Computed values

Compound & System & Functional & Remark & Result \\
\hline
CH$_{3}$N(CH)CCHN(CH$_{2}$)CH$_{2}$* -> CH$_{3}$N(C)CCHN(CH$_{2}$)CH$_{2}$* + H* on δ-Ni$_{2}$Si(100) with Ni termination, in the b < a < c setting & - & r2SCAN+rVV10//rev-vdW-DF2 & not checked against measurements & reaction energy (each species adsorbed separately) 0.46 eV \\
bare Ru(0001) & reaction Hf(MeCp)2Me(OMe) → Hf(MeCp)2(OMe)* + Me* (Hf(MeCp)2Me(OMe) = methoxo(methyl)bis(methylcyclopentadienyl)hafnium) at a full inhibitor layer of 3-hexyne (bound by hexyne → C6H9* + ½ H2; 3.2 per nm²), less one molecule per cell,, 1.57 nm² cell & r2SCAN+rVV10 & not checked against measurements; a product has no bond to the surface, and might desorb & reaction energy (from the separated reactants to the adsorbed products) 0.06 eV \\
amorphous SiO2 with 4.1 OH per nm² & reaction [C2H2N3]* + HfCp(NMe2)3 → NMe2* + [C2H2N3]Hf(C5H5)(NMe2)2 (HfCp(NMe2)3 = (cyclopentadienyl)tris(dimethylamido)hafnium) at a full inhibitor layer of 1,2,4-triazole (bound by triazole + OH* → C2H2N3* + H2O; 3.4 per nm²), 1.45 nm² cell & optB88-vdW//r2SCAN+rVV10 & not checked against measurements; one patch of a glass that a learned potential made; the separated products may be too high; the slab has a lower form & reaction energy (from the separated reactants to the separated products) -0.67 eV \\
bare (001) face of tetragonal-phase SrTiO$_{3}$, terminated by a TiO$_{2}$ plane & etch step NF3(g) → F (on 1 Ti) + NF2 (on 1 Ti), where the NF2 is held only through its F, with no bond from its N to the surface (NF3 breaking its N-F bond), 1.21 nm² surface cell & rev-vdW-DF2//r2SCAN+rVV10 & not checked against measurements; a far lower form of the product probably exists & reaction energy (from the separated reactants to the product) -1.08 eV \\
the reaction Ir(CH3C(CH2)CH3)F5* → IrF5* + CH3C(CH2)CH3* on Al/Ir-terminated IrAl(110) & - & rev-vdW-DF2 & this method puts whole depositions too far uphill & reaction energy (each species adsorbed separately) -0.84 eV \\
Pt(CH$_{3}$)$_{2}$(CO)$_{2}$* → Pt(CH$_{3}$)(CO)$_{2}$* + CH$_{3}$* on Si-terminated PtSi(011) (b < a < c) & - & rev-vdW-DF2 & this method puts whole depositions too far uphill & reaction energy (each species adsorbed separately) -1.43 eV \\
splitting of surface-bound Ti(CH$_{3}$)$_{2}$ into surface-bound Ti(CH$_{3}$) and CH$_{3}$ on the Si-terminated (210) face of TiSi (b shortest, a longest) & - & r2SCAN+rVV10//rev-vdW-DF2 & this method puts whole depositions too far uphill & reaction energy (each species adsorbed separately) 0.77 eV \\
clean TiN(100) surface & reaction Ru(dmbd)(CO)3 → Ru(dmbd)(CO)2* + CO* (Ru(dmbd)(CO)3 = tricarbonyl(2,3-dimethylbutadiene)ruthenium) at a full inhibitor layer of butanal (bound by butanal → C4H7O* + ½ H2; 5.6 per nm²), less one molecule per cell,, 1.78 nm² supercell & optB88-vdW//r2SCAN+rVV10 & not checked against measurements; a spectator ligand has slipped on or left its metal; a structure isn't fully relaxed & reaction energy (from the separated reactants to the adsorbed products) 1.05 eV \\